Simulation summary

180° domain wall on the (31-40) plane in wurtzite CuI, IDB* structure, kink-kink separation 3.5 cells, kink-mediated wall motion using the existing kinks, ε_biax = -3% (⊥ polar axis) / r2SCAN+rVV10 (remark: not checked against measurements) / polarisation difference between the two domains separated by the wall: 58.5 μC/cm2